DFT results

[r2SCAN] orthorhombic LiO₂ (lithium superoxide) (Pbca, no. 61): quadrupole coupling size (O) = 15.6 MHz, highest NQR line (O) = 4.24 MHz